Computed values

otherwise H-covered 4H-SiC(0001), reaction PH3(g) → PH2* + H* (dissociative adsorption) at two neighbouring top atoms (bare Si and bare Si), 0.98 nm² cell | r2SCAN+rVV10 | TS distance between the P and Si atoms that become bonded: 2.33 Å | TS distance between the H and Si atoms that become bonded: 2.69 Å | d(P–H) at the TS (bond cleaved): 1.43 Å | lower bound on the TS imaginary frequency: 324 cm^-1